brannerite-type thorium titanate(010) (7.6 Å film) was studied in LDA+U (remark: doubtful: it includes the strain energy of another functional's geometry), where its surface energy per unit area equals 1.19 J m-2.
Within AM05, a thin film exposing the (010) face of titanium monosilicide (TiSi) (about 8 Å thick, with Hf for the outermost Ti) is found to have a workfunction of 3.13 eV.
Within PBE, a vanadium atom occupying a Mo lattice site in MoO$_6$W (P4mm, no. 99) (1 in 4) is found to have a calculated largest energy gap near the Fermi level of 0.365 eV and a calculated energy separation between the highest filled and lowest empty states of 0.000 eV.
AlN$_2$Sc(11$\bar{2}$0) (P3m1, no. 156) (6.7 Å film) was studied in PBEsol, where its valence band maximum below the vacuum level equals 4.43 eV.
As$_2$Ga$_2$In$_2$PSb (Pm, no. 6) was studied in PBEsol, where its density equals 5.355 g cm⁻³, its average distance from each atom to its closest neighbor equals 2.484 angstrom, its a-axis lattice constant equals 5.910 angstrom, its lattice constant b equals 4.181 angstrom, its c equals 8.429 angstrom and its interaxial angle β in the conventional cell equals 90.19 °.
A Cd atom occupying an Al lattice site (CdAl) (site 5 of 6) in Al$_6$AsP$_2$Sb$_3$ (Pmm2, no. 25) (1 in 24) was studied in r2SCAN+D3(BJ) (remark: doubtful), where its total spin magnetic moment of the cell equals 0.003 μB and its largest atomic spin magnetic moment equals 0.000 μB.
Within r2SCAN+D3(BJ), a neutral vacancy on the vanadium sublattice ($\mathrm{v_{V}}$) in zircon-type lutetium orthovanadate (I4$_1$/amd, no. 141) (36-atom cell, from the pure elements) (remark: doubtful: it includes the strain energy of another functional's geometry) is found to have an E$_{form}$ of 17.37 eV.
A free-standing 2D crystal of In$_2$Sb$_2$Se$_3$Te$_3$ (Cm, no. 8) (2 layers) was studied in PBE+D3(BJ), where its average distance from each atom to its closest neighbor equals 2.826 angstrom, its distance between the outermost atomic planes equals 16.52 angstrom and its mean interlayer spacing ⟨d⟩ equals 9.492 angstrom.
Within LDA, Mg$_4$SSe$_3$ (R3m, no. 160) is found to have an a-axis lattice constant of 4.106 angstrom and a c of 40.28 angstrom.
Sb$_4$SeTe$_5$(010) (Cm, no. 8) (6.3 Å film) was studied in PBEsol, where its average distance from each atom to its closest neighbor equals 2.799 angstrom, its slab thickness between the outermost nuclei equals 6.342 angstrom and its shortest interatomic contact equals 2.565 angstrom.
spinel cadmium thioaluminate was studied in PBE+D3(BJ) (remark: doubtful: it includes the strain energy of another functional's geometry), where its formation energy equals -1.09 eV/atom.
Within PBEsol, Ca$_2$H$_2$LiNaO$_8$Si$_2$ (P1, no. 1) is found to have a mean atomic volume of 11.2 A^3/atom.
face-centered cubic palladium(001) (9.7 Å film) was studied in PW91, where its density of electronic states g(E) within roughly 0.2 eV on either side of the Fermi level equals 2.051 states/eV per atom.
Ge$_2$InNbO$_8$ (I$\bar{4}$m2, no. 119) was studied in PBEsol, where its electron effective mass m* equals 1.30 mₑ.
Within LDA, an Ag atom occupying a Cu lattice site (AgCu) in CuO$_3$Os (R$\bar{3}$c, no. 167) (1 in 8) (remark: doubtful: it includes the strain energy of another functional's geometry) is found to have a substitutional energy of 1.25 eV.
GeN$_4$SiSn(010) (P2$_1$/m, no. 11) (7.8 Å film) was studied in LDA, where its electron affinity (EA) equals 5.71 eV.
Within vdW-DF-C09, a neutral S-on-Te antisite in Pt2S3Te (P3m1) (24-atom cell) is found to have a density of electronic states g(E) within roughly 0.4 eV on either side of the Fermi level of 0.229 states/eV per atom.
Within PBEsol, HfN$_7$Ta$_2$Zr$_4$ (C2/m, no. 12) (remark: doubtful: it includes the strain energy of another functional's geometry) is found to have a formation energy of -1.70 eV/atom.
Within PBE, the (11-20) surface of TaNbN2 (P-6m2) (6.0 Å film) is found to have a workfunction of 3.91 eV.
A free-standing 2D crystal of Ga$_8$SSe$_7$ (Cm, no. 8) (2 layers) was studied in LDA (remark: doubtful), where its valence band maximum below the vacuum level equals 5.74 eV.
The (11-20) surface of CuAl2SiN4 (P-6m2) (6.3 Å film) was studied in PBEsol, where its electron affinity (EA) equals 4.76 eV.
Within r²SCAN, Al$_8$S$_2$Se$_3$Te$_3$ (Pm, no. 6) is found to have a directionally averaged hole effective mass (harmonic mean) of 0.338 mₑ.
A thin film exposing the (001) face of cobalt (Co) (about 9 Å thick, with Ru for the outermost Co) was studied in PBEsol, where its density of electronic states g(E) within roughly 0.2 eV on either side of the Fermi level equals 1.412 states/eV per atom, its spin polarization around the Fermi energy equals -33.20 % and its largest atomic spin magnetic moment equals 1.633 μB.
GeNiPdSi(010) (Pmc2$_1$, no. 26) (6.1 Å film) was studied in PBEsol, where its density of electronic states g(E) within roughly 0.2 eV on either side of the Fermi level equals 0.540 states/eV per atom.